First-principles data

individual H2 molecule on an unsupported graphene monolayer containing a single-ring six-vacancy cluster with 6 N_C substitutions on its rim by r2SCAN+rVV10 (remark: r2SCAN+rVV10 missed its lab check on the few such cases measured; the molecule can also react with the sheet) → ΔE (free gas → permeation TS) 0.105 eV, E(physisorbed system) − E(clean surface) − E(free adsorbate) -0.087 eV, penetration barrier relative to the physisorption minimum 0.192 eV